HSE06 on r2SCAN geometries predicts that a Ga atom (bonded to 4 O and 1 H; to 4 O without the defect; 1.76 Å from the defect) at an O vacancy holding one H (charge +1; as H on metal; the missing O was bonded to 3 Ga; nearest metals Ga at 1.8 Å, Ga at 1.9 Å, Ga at 2.2 Å, Ga at 3.6 Å and Ga at 3.8 Å) in amorphous indium gallium oxide with an atomic In:Ga ratio of 1:5 (remark: such values missed their lab check; a learned potential made the glass) has a ⁷¹Ga NMR quadrupolar coupling parameter C_Q of -20.4 MHz.
RPBE//rev-vdW-DF2 gives the AlH3Cl* + Cu* → AlH2Cl* + CuH* step on Al/Cu-terminated η2-phase CuAl(001) in the b < c < a axis setting (remark: no saddle was found on the path) a barrier along the proposed path, relative to the separately adsorbed reactants of 0.62 eV.
rev-vdW-DF2 gives outward O diffusion at Pd(111) (adsorbed oxygen at 10.1 atoms per nm² (6 per cell), only the most loosely bound atom below the surface, moving from its most favorable site between 2.15 and 4.3 Å deep to the most favorable one at most 2.15 Å deep) (remark: not checked against measurements; the saddle leads to a state with another adatom moved) an overall activation barrier E_a (not ZPE-corrected) of 0.63 eV, a change in the energy barrier on including zero-point energy of -0.03 eV and a frequency prefactor evaluated at 300 °C of 8.1e+12 s⁻¹.
r2SCAN molecular dynamics predicts that one impact of a neutral 50 eV Ar atom on β-Si3N4(0001) with 6.0 F per nm² and 6.0 NH per nm² (normal incidence, aimed 0.1 Å from the highest Si atom, on a line passing 0.93 Å from an F 1.1 Å above the top and 0.10 Å from an Si 0.1 Å below the top, slab at 0 K) (remark: not checked against measurements; one trajectory, not a mean) has an outgoing kinetic energy of the scattered argon projectile of 2.97 eV, an E_out/E_in for reflected Ar of 5.9 %, an Ar reflection angle (from the surface normal) of 16 degrees and a change in flight direction of the Ar projectile on reflection of 164 degrees.
r2SCAN gives an O atom (bonded to 2 In and 1 Ga; 3.23 Å from the defect) at an O vacancy holding one H (charge -1; as H on metal; the missing O was bonded to 2 In and 2 Ga; nearest metals Ga at 1.8 Å, In at 2.3 Å, In at 2.6 Å, Ga at 3.4 Å and Ga at 3.5 Å) in amorphous indium gallium oxide with an atomic In:Ga ratio of 3:1 (remark: not checked against measurements; a learned potential made the glass; the structure isn't a minimum in HSE06; it may ionize in a larger cell; metals trap two of the electrons, and in HSE06 such forms are almost never as stable as charge +1; includes a lasting rearrangement of the glass; without the cell's charged background, about 0.2 eV higher per unit of positive charge; with the core hole its sign may differ) a ΔE_B(O 1s, initial state) with respect to the pristine-film O average of 0.09 eV and a ΔE_B(O 1s, initial state) with respect to the same site in the defect-free cell of 0.23 eV.
r2SCAN molecular dynamics gives one impact of a neutral 25 eV Ar atom on clean W(110) dosed with 7.1 Cl atoms per nm² (incident along the normal, aimed at a point 0.1 Å from the highest atom, which is Cl, on a line that passes 0.08 Å from Cl 1.9 Å above the top and 1.30 Å from W 0.1 Å below the top, slab at 0 K, depths below the host's highest atom, negative above it) (remark: one trajectory, not a mean) an E_k(slab) after 233.1 fs of 11.84 eV and an E_k(slab) after 440.7 fs of 6.86 eV.
r2SCAN molecular dynamics gives the recoil ejection of SiH from the surface of initially bare Si(111), with adatoms and rest atoms (2×2), then modified (added H: 2.6 per nm²) (1.54 nm² cell, 0 K, one simulation of a 8.937 eV kick along the outward normal to the whole SiH unit, which is anchored by 3 Si-Si bonds and whose Si sits 2.86 Å below the top atom) a largest slab-atom displacement at the moment the ejected SiH comes clear of 0.48 Å.
HSE06 gives V_N defect in the interface region of a-Al2O3 on a-Si3N4 (z = 5.2 Å into a-Si3N4 (z = 0 at interface 2), bonding neighbors: 3 Si) (remark: one site in one model) a total spin magnetic moment (q = +1) of 0.00 μ_B and a shortest Si–Si internuclear distance across the vacancy with defect charge q = +1 of 2.59 Å.